DFT results

monoclinic Pb4STe3 (C2/m), +0.75% uniaxial strain along [010] by HSE06 → theoretical E_g (direct) 1.137 eV
NaMg4Sb3 (P4/mmm), at 2 GPa by QSGW → theoretical E_g (direct) 1.294 eV
Li3ReO4 (I-42m), at 5 GPa by evGW0@r2SCAN → theoretical E_g (direct) 2.723 eV
trigonal GeSi4C5 (P3m1), on the lattice of SnSi4C5 by TPSSh → theoretical E_g (direct) 3.506 eV